Computed values

Formula & Symmetry & Functional & Result \\
\hline
RbLiThO3 & Cmcm & DFT-r2SCAN & nearest neighbours (Li–O) 1.90 Å; nearest neighbours (Th–O) 2.33 Å; nearest neighbours (Rb–O) 3.06 Å \\
F9Ni2SrTl3 & P-3m1, trigonal & r2SCAN+U & nearest neighbours (Ni–F) 1.98 Å; nearest neighbours (Sr–F) 2.38 Å; nearest neighbours (Tl–F) 2.82 Å \\
A15 PtTa3 & - & DFT-r2SCAN & nearest neighbours (Ta–Ta) 2.58 Å; nearest neighbours (Ta–Pt) 2.89 Å \\
AgCaSbTe3 & P2_1/m, monoclinic & r2SCAN+rVV10 & nearest neighbours (Ag–Ag) 2.82 Å; nearest neighbours (Ag–Te) 2.88 Å; nearest neighbours (Sb–Te) 2.97 Å; nearest neighbours (Ca–Te) 3.22 Å \\
Br3Cs4I & Cmmm, orthorhombic & r2SCAN+rVV10 & nearest neighbours (Cs–Br) 3.58 Å; nearest neighbours (Cs–I) 3.76 Å \\
La2Ag3Au2 & C2/m & DFT-r2SCAN & nearest neighbours (Ag–Ag) 2.87 Å; nearest neighbours (Ag–Au) 2.89 Å; nearest neighbours (La–Au) 3.06 Å \\
B12BrFr3H12 & R-3m, rhombohedral & DFT-r2SCAN & nearest neighbours (B–H) 1.20 Å; nearest neighbours (Fr–H) 3.19 Å; nearest neighbours (H–Br) 3.62 Å \\
BaPd4In6 & I-42m & DFT-r2SCAN & nearest neighbours (Pd–In) 2.67 Å; nearest neighbours (Ba–Pd) 3.42 Å \\
In5Se8Zn & F-43m, cubic & r2SCAN+rVV10 & nearest neighbours (Zn–Se) 2.51 Å; nearest neighbours (In–Se) 2.61 Å \\
Cd2Na3Pd3 & P-62m, hexagonal & DFT-r2SCAN & nearest neighbours (Pd–Cd) 2.81 Å; nearest neighbours (Na–Na) 2.94 Å \\
Pt2S4Sb & I4_1/a, tetragonal & DFT-r2SCAN & nearest neighbours (Pt–S) 2.30 Å; nearest neighbours (Sb–S) 2.77 Å \\
K2CrBr4 & P4/mmm & r2SCAN+U+rVV10 & nearest neighbours (Cr–Br) 2.51 Å; nearest neighbours (K–Br) 3.37 Å \\
Ac2Br2MgN2 & I4/mmm, tetragonal & r2SCAN+rVV10 & nearest neighbours (Mg–N) 2.13 Å; nearest neighbours (Ac–N) 2.66 Å; nearest neighbours (Mg–Br) 3.08 Å \\
full-Heusler Fe2GaTa & - & DFT-r2SCAN & nearest neighbours (Fe–Ga) 2.59 Å; nearest neighbours (Fe–Ta) 2.59 Å \\
CdGeSe4Sr & Ama2, orthorhombic & r2SCAN+rVV10 & nearest neighbours (Ge–Se) 2.33 Å; nearest neighbours (Cd–Se) 2.58 Å; nearest neighbours (Sr–Se) 3.16 Å \\
CrMo6W & P4/mmm, tetragonal & DFT-r2SCAN & nearest neighbours (Mo–Cr) 2.70 Å; nearest neighbours (Mo–Mo) 2.70 Å; nearest neighbours (W–Mo) 2.72 Å \\